TlCuHfTe3 in Pnma
functional: AMSET without the carriers' screening of phonons (r2SCAN's bands fitted to HSE06's, with spin-orbit coupling)
fraction of electron scattering due to polar phonons in the pure crystal at 600 K: 97 %
ratio of the maximum n-type power factor along the best axis to the worst-axis power factor at the same carrier concentration (AMSET, 600 K): 13.4
n-type PF_max at 600 K (AMSET, best axis): 64.1 μW/(cm K²)
electrical conductivity σ calculated with AMSET for 10¹⁹ cm⁻³ electron doping at 600 K: 26 S/cm
electron drift mobility μ computed using AMSET at a carrier density of 10¹⁹ cm⁻³ and 600 K: 16 cm²/(V s)

Ba5BiC6H6TeIF10 in P3
functional: rev-vdW-DF2
enthalpy of formation: -2.07 eV/atom

Sc2TcCu in Fm-3m
functional: DFT-r2SCAN
K_0: 119 GPa

Cu2Ge3O8 in C2/m
functional: r2SCAN+U
net magnetization: 0.00 μ_B/atom

RbMnN2 in Fd-3m
functional: DFT-r2SCAN
net magnetization: 0.00 μ_B/atom

Sr7Sn2Bi2 in R-3m
functional: DFT-HSE06
calculated E_gap: 1.13 eV

AgCuZnGaS4 in I-4
functional: r2SCAN+rVV10
enthalpy of formation: -0.58 eV/atom

GdWN3 in Pna2_1
functional: HSE06, on the structure from r2SCAN, of the electrons alone, at long wavelengths
optical refractive index: 3.195
linear birefringence: 0.244

Na4SnGeBr2Cl6 in Pm
functional: r2SCAN+rVV10
shear modulus: 9 GPa
elastic modulus (E): 25 GPa

half-Heusler ZrCoAs
functional: DFT-r2SCAN
volumetric mass density: 7.65 g/cm³
E_hull (compound itself excluded from the hull): -3 meV atom⁻¹
E_coh: 5.32 eV/atom

Ti2NbRe in Fm-3m
functional: DFT-r2SCAN
K_0: 153 GPa

Zr5Zn4 in I4/mmm
functional: DFT-r2SCAN
enthalpy of formation: -0.28 eV/atom